First-principles data

Calculations on the (331) surface of ReNi7 (space group Fm-3m) with DFT-r2SCAN yield a surface energy of 2.6 J/m2.